{"compound": "(100) tetragonal Y2Pd2Pb surface", "space_group": "P4/mbm, #127", "system": "3.9-Å-thick slab", "method": "r²SCAN", "workfunction [eV]": 3.5}
{"compound": "monoclinic BaAu2PbO4", "space_group": "C2/m, #12", "method": "r²SCAN", "remark": "doubtful", "density of states within about 0.2 eV of the Fermi energy [states/eV per atom]": 0.109}
{"compound": "cubic Mn2Co21B6", "space_group": "Fm-3m, #225", "method": "GGA-PBEsol", "lattice parameter a [Å]": 10.28}
{"compound": "orthorhombic Na2CdSiO4", "space_group": "C2221, #20", "system": "V_{O}⁰ center (site 2 of 2), 32-atom host supercell", "method": "r²SCAN", "largest displacement magnitude among host-lattice atoms [Å]": 0.478}
{"compound": "ZnSiBi2", "space_group": "R3m", "system": "(11-20) surface, 4.5 Å film", "method": "PET-MAD-S 1.6 (machine-learned potential)", "surface energy σ [J m⁻²]": 0.4}
{"compound": "rhombohedral AlGa3BAs5", "space_group": "R3m, #160", "method": "GFN1-xTB (tight binding)", "volume [Å^3/atom]": 22}
{"compound": "trigonal CdZrCSe", "space_group": "P3m1, #156", "method": "r²SCAN", "remark": "doubtful: it includes the strain energy of another functional's geometry", "ΔE_f [eV/atom]": -0.1}
{"compound": "orthorhombic MgZn2O3", "space_group": "Cmc21, #36", "system": "Al_{Zn} center (site 2 of 2), sublattice concentration 1/8", "method": "GGA-PBE", "lattice parameter a [Å]": 3.293, "unit-cell edge length b [Å]": 17.00, "c lattice constant [Å]": 5.261, "mean distance between the dopant and its 4 nearest neighbours [Å]": 1.820, "relative change in mean atomic volume [%]": -0.009}